First-principles data

r²SCAN+rVV10 run on BaAg6Bi2 [P4/mmm] finished: mean Bader basin volume V_Bader of Ba = 29.7 Å³, mean Bader basin volume V_Bader of Ag = 19.6 Å³, mean Bader basin volume V_Bader of Bi = 34.3 Å³
r2SCAN meta-GGA run on Ba2PdPt3In4 [P-4m2] finished: number of electrons in occupied 5p states per Ba atom = 5.9, occupied Ba 5p band centre relative to EF = -13.57 eV, number of electrons in occupied 4d states per Pd atom = 9.5, occupied Pd 4d band centre relative to EF = -2.85 eV, number of electrons in occupied 5d states per Pt atom = 9.2, occupied Pt 5d band centre relative to EF = -2.96 eV
r²SCAN+rVV10 run on KTlIn2Cl8 [I-4] finished: average electron effective mass = 2.10 m_e
r2SCAN meta-GGA run on ordered IrIn0.5Ga0.5 [P4/mmm], 193Ir Mössbauer spectrum finished: isomer shift (IS) at the Ir site relative to Ir metal = -1.22 mm/s
r2SCAN meta-GGA run on Ce3(BO3)S3 [P-1] finished: mean Bader charge on cerium atoms = 2.01 e, mean Bader charge on boron atoms = 2.40 e, mean Bader charge on oxygen atoms = -1.54 e, mean Bader charge on sulfur atoms = -1.27 e
r2SCAN meta-GGA run on Sc3Pt2Zn3 [P-62m] finished: absorptive part of the interband relative permittivity at 3 eV = 9.4, absorptive part of the interband relative permittivity at 5 eV = 9.7
r2SCAN meta-GGA run on MnRu2As [Fm-3m] finished: optical absorption per unit volume of a small spherical particle in water between 400 and 700 nm = 8.7 μm²/μm³, optical absorption per unit volume of a small spherical particle in water between 700 and 1350 nm = 4.4 μm²/μm³
r²SCAN shifted to the HSE06 gap run on PmBi2PuO8 [C2/m] finished: 589 nm refractive index along an indicatrix axis inclined at 38° to a = 2.33, n at 589 nm along the indicatrix axis 35° from the crystallographic c axis = 2.52, index of refraction along b at a wavelength of 589 nm = 2.64